{"formula": "magnesia", "case": "Ti–H defect pair (Ti_Mg–H_i), charge -1, spin 1, about C3v symmetry, nucleus: O with 5 Mg at 2.05 to 2.12 Å and 1 Ti at 2.23 Å, 2.23 Å from the atom with the most spin, mean of 3 alike", "xc": "HSE06 hybrid DFT", "¹⁷O principal hyperfine coupling constant (smallest in magnitude) [MHz]": -0.94, "oxygen-17 hyperfine interaction tensor eigenvalue with the middle absolute value [MHz]": 1.00, "oxygen-17 hyperfine interaction tensor eigenvalue farthest from zero [MHz]": 2.65, "A_iso^core(¹⁷O) [MHz]": 0.58}
{"formula": "unsupported 6-cation-layer ZrO2 (-111) slab cleaved from the monoclinic P21/c phase", "case": "bare, doped with 1 Ta for Zr and 1 N for O per 44 Å² cell, dopants in the middle layers", "xc": "PBEsol on r2SCAN+rVV10 geometries", "remark": "not checked against measurements", "Ta solution energy with monoclinic TaON as source and monoclinic ZrO2 as sink [eV per Ta]": 0.503, "magnitude of the doping-induced change in the vacuum-level step [eV]": 0.11}
{"formula": "wurtzite AlN", "sg": "P63mc", "case": "Ca on Al's site next to Hf on Al's site, charge +1, spin 1/2, about C1 symmetry, nucleus: Al with 4 N at 1.85 to 1.90 Å, 1.9 Å from the atom with the most spin, the higher in isotropic coupling's size of 2 such", "xc": "PBEsol on HSE06 geometries", "²⁷Al nuclear quadrupole coupling constant (NQCC) [MHz]": 5.13, "spin-up minus spin-down electron count in the atom's Voronoi cell [electrons]": -0.002}
{"formula": "dimolybdenum carbide", "sg": "Pbcn", "case": "Ag hopping between interstitial positions, a < c < b", "xc": "optB86b-vdW on r2SCAN geometries", "remark": "not checked against measurements", "energy barrier for migration parallel to [001] [eV]": 0.71, "barrier to long-range 3D migration [eV]": 1.99, "dissolution energy of Ag at the rate-limiting saddle point (reference: bulk silver) [eV]": 7.41}
{"formula": "alpha-aluminium oxide", "sg": "R-3c", "case": "Ga–Si defect pair (Ga_Al–Si_Al), charge -1, atom: O with 1 Si at 1.79 Å and 2 Al at 1.82 to 1.86 Å, 1.8 Å from the defect", "xc": "PBEsol ΔSCF on r2SCAN geometries", "remark": "such values missed their lab check", "binding-energy shift of the O 1s photoemission peak from its position in the defect-free material [eV]": -0.65}
{"formula": "reaction 2 Ni(PF3)4(g) + 27 [Al(CH3)2Cl]2(g) + 57/2 H2(g) → Ni2Al3(s) + 24 Al(CH3)2F(g) + 27 Al(CH3)Cl2(g) + 33 CH4(g) + 8 PH3(g)", "xc": "rev-vdW-DF2", "remark": "this method missed its lab check, putting depositions too far uphill", "reaction energy (electronic) [eV]": -4.97, "ΔrG at 200 °C, pi = 1 bar for every gas [eV]": -32.76, "ΔrG at 300 °C, pi = 1 bar for every gas [eV]": -38.66, "ΔrG at 400 °C, pi = 1 bar for every gas [eV]": -44.37}
{"formula": "bare Si(111), with adatoms and rest atoms (2×2)", "case": "C atom (bonded to H and 2 C; C-C 1.34 to 1.48 Å; one of 2 alike) of intact adsorbed aniline, coverage 0.65 per nm²", "xc": "r2SCAN ΔSCF on r2SCAN+rVV10 geometries", "remark": "not checked against measurements; the real surface's full reconstruction is left out", "initial-state part of the C 1s shift (relative to C bonded to H and 2 C in gaseous aniline, a mean over 2 such atoms) [eV]": 0.98}
{"formula": "amorphous SiO2 of ordinary density, built by bond switching", "case": "reaction Si-O + HBr → Si-Br + H-O of one molecule with one Si-O bond, at one 1.6 Å bond picked as typical, with the attacked Si bonded to 4 O, and the leaving O to 2 Si at an angle of 147° to the bond", "xc": "r2SCAN+rVV10", "remark": "this method missed its lab check on reaction energies; the glass is a bond-switching model; the attacked bond doesn't fully break", "ΔE_rxn (vs. free molecule + empty glass, negative = favourable) [eV]": 1.50}
{"formula": "a shorted capacitor of polar (Pca21) Hf0.5Zr0.5O2 (001) between Mo(110) electrodes", "case": "8 cation planes thick, ordered alloy, bcc Mo strained to fit the film, abrupt single-domain model, polarization counted from cubic fluorite, with 1/2 N added for each outermost cation at its top interface, polarized toward the top interface", "xc": "TASK on r2SCAN+rVV10 geometries", "remark": "not checked against measurements", "n-type Schottky barrier shift at the top interface with respect to the stoichiometric case [eV]": 0.22}
{"formula": "Ta substituting for Cu at the coincidence interface of Al-terminated θ-CuAl2(001) with O-terminated α-quartz SiO2(0001)", "case": "one solute atom per 1.08 nm², matched at 3:5 surface cells, rotated by 15°, SiO2 strained by 3.5% and -0.4%", "xc": "RPBE", "remark": "not checked against measurements; an idealized interface, with no sites tried inside the SiO2; the partner has distorted", "segregation energy at the most stable site, relative to a substitutional site in bulk CuAl2 (negative = favorable segregation) [eV]": -0.90}
{"formula": "hexagonal lanthanum(III) oxide", "sg": "P-3m1", "case": "Si–O defect pair (Si_La–O_i), charge 0, spin 1/2, about C1 symmetry, nucleus: La with 7 O at 2.35 to 2.74 Å, 2.64 Å from the atom with the most spin, mean of 2 alike", "xc": "PBEsol on HSE06 geometries", "remark": "this charge is never the stable one", "spin-up minus spin-down electron count in the atom's Voronoi cell [electrons]": -0.001}
{"formula": "h-boron nitride", "case": "Be–Si defect pair (Be_B–Si_B), at the measured lattice, charge -1, spin 1/2, about C1 symmetry, nucleus: N with 1 B at 1.40 Å, 1 Be at 1.57 Å and 1 Si at 1.66 Å, 1.66 Å from the atom with the most spin", "xc": "r2SCAN on HSE06 geometries", "remark": "this charge is never the stable one; in a test radical the isotropic part was over 25% off the all-electron value", "¹⁴N isotropic hyperfine coupling constant [MHz]": 14.7, "dipolar hyperfine coupling T of ¹⁴N (A∥ = A_iso + 2T) [MHz]": 5.56}